Computed values

When the gas-phase DEA channel Si(SH)₃ + e⁻ → Si(SH)₂ + SH⁻ is calculated with PBE0-D3(BJ)//ωB97X-D3(BJ) (remark: not checked against measurements), the thermochemical reaction threshold ΔE(0 K) is -0.09 eV.
We ran r2SCAN-D4//ωB97X-D3(BJ) on gas-phase formation of the bare Ta⁺ ion via e⁻ + Ta(NH₂) → Ta⁺ + NH₂ + 2e⁻ (remark: not checked against measurements; an atom's spin-orbit lowering may be too small) and found that its thermochemical reaction threshold ΔE(0 K) is 11.37 eV.
We ran ωB97M-V//ωB97X-D3(BJ) on the gas-phase DEA reaction ZrCl₂Br₂ + e⁻ → ZrClBr₂⁻ + Cl (remark: not checked against measurements; a ground state's spin is unsure) and found that its thermochemical reaction threshold ΔE(0 K) is 3.34 eV.
We ran ωB97M-V//ωB97X-D3(BJ) on gas-phase formation of the bare Cu⁺ ion via e⁻ + Cu(O₂CH) → Cu⁺ + O₂CH + 2e⁻ (remark: not checked against measurements) and found that its thermochemical reaction threshold ΔE(0 K) is 11.38 eV.
When the gas-phase DEA reaction RuH₂(CO)₃ + e⁻ → RuH(CO)₃⁻ + H is calculated with ωB97M-V//ωB97X-D3(BJ) (remark: not checked against measurements), the thermochemical reaction threshold ΔE(0 K) is 0.93 eV.
When the gas-phase dissociative electron attachment e⁻ + GeO2 → GeO⁻ + O is calculated with B2GP-PLYP-D3(BJ)//ωB97X-D3(BJ) (remark: not checked against measurements), the thermochemical reaction threshold ΔE(0 K) is 2.77 eV.
We ran r2SCAN-D4//ωB97X-D3(BJ) on the gas-phase dissociative ionization e⁻ + CH2FCF3 → CF3⁺ + CH2F + 2 e⁻ (parent molecule: 1,1,1,2-tetrafluoroethane) and found that its thermochemical reaction threshold ΔE(0 K) is 12.92 eV.
We ran CCSD(T)//ωB97X-D3(BJ) on the gas-phase DI channel e⁻ + TiF(OH) → 2e⁻ + Ti(OH)⁺ + F (remark: not checked against measurements) and found that its thermochemical reaction threshold ΔE(0 K) is 13.26 eV.
When the gas-phase dissociative electron attachment e⁻ + MoO2(OMe)2 → MoO(OMe)2⁻ + O is calculated with CCSD(T)//ωB97X-D3(BJ) (remark: not checked against measurements; a large triples correction), the thermochemical reaction threshold ΔE(0 K) is 5.59 eV.
When the gas-phase dissociative electron attachment e⁻ + AuCl(NH3) → Au(NH3) + Cl⁻ is calculated with ωB97M-V//ωB97X-D3(BJ) (remark: not checked against measurements), the thermochemical reaction threshold ΔE(0 K) is 0.82 eV.
When the gas-phase dissociative electron attachment e⁻ + MoEtCl → MoCl⁻ + C2H5 is calculated with CCSD(T)//ωB97X-D3(BJ) (remark: not checked against measurements; a ground state's spin is unsure), the thermochemical reaction threshold ΔE(0 K) is 1.33 eV.
We ran CCSD(T)//ωB97X-D3(BJ) on the gas-phase DEA channel MoO₂Cl(NH₂) + e⁻ → MoO₂Cl + NH₂⁻ (remark: not checked against measurements; some of this molecule's thresholds have a large triples correction) and found that its thermochemical reaction threshold ΔE(0 K) is 3.20 eV.
We ran PBE0-D3(BJ)//ωB97X-D3(BJ) on the gas-phase dissociative electron attachment e⁻ + Zr(NMe2)(OH)3 → Zr(OH)3⁻ + NMe2 (remark: not checked against measurements) and found that its thermochemical reaction threshold ΔE(0 K) is 3.34 eV.
When the loss of H⁻ from GeH(SiH₃) on gas-phase electron attachment to leave neutral Ge(SiH₃) is calculated with ωB97M-V//ωB97X-D3(BJ) (remark: not checked against measurements), the thermochemical reaction threshold ΔE(0 K) is 2.11 eV.
When the gas-phase ion-pair formation e⁻ + P(tBu)Cl2 → P(tBu)Cl⁺ + Cl⁻ + e⁻ is calculated with CCSD(T)//ωB97X-D3(BJ) (remark: not checked against measurements), the thermochemical reaction threshold ΔE(0 K) is 7.78 eV.
We ran PBE0-D3(BJ)//ωB97X-D3(BJ) on the gas-phase DI channel e⁻ + SiCl₃(NCO) → 2e⁻ + SiCl₂(NCO)⁺ + Cl (remark: not checked against measurements) and found that its thermochemical reaction threshold ΔE(0 K) is 12.36 eV.